Simulation summary

8H-SiC, -3% uniaxial strain along [1-100] / HSE06+BSE / refractive index at λ = 589 nm from the Bethe–Salpeter equation: 2.715 [measured: unstrained SiC (wurtzite, P63mc): refractive index = 2.654]
Al₄CO₄ (Cmc2₁, No. 36) / HSE06+BSE / refractive index at λ = 589 nm from the Bethe–Salpeter equation: 1.906 [measured: Al4CO4 (orthorhombic): refractive index = 1.985 (at 589 nm, least principal value)]
LiAgGa₂S₄ (I4̄, No. 82) / HSE06+BSE / refractive index at λ = 589 nm from the Bethe–Salpeter equation: 2.580
Li₄OI₂ (I4/mmm, No. 139) / HSE06+BSE / refractive index at λ = 589 nm from the Bethe–Salpeter equation: 2.177
ScSbO₄ (Cmmm, No. 65), -0.8% uniaxial strain along [010] / HSE06+BSE / refractive index at λ = 589 nm from the Bethe–Salpeter equation: 2.059
ordered Mg₀.₆Zn₀.₄O (I4/mmm, No. 139), +1.8% shear strain between [001] and [100] / HSE06+BSE / refractive index at λ = 589 nm from the Bethe–Salpeter equation: 1.924
Y2Ge2O7 (C2/m), +1% biaxial strain in the (001) plane / G0W0+BSE / refractive index at λ = 589 nm from the Bethe–Salpeter equation: 1.873 [measured: unstrained Y2Ge2O7 (P41212): refractive index = 1.84]
ordered Rb₀.₅Na₀.₅Br (P4/nmm, No. 129) / HSE06+BSE / refractive index at λ = 589 nm from the Bethe–Salpeter equation: 1.789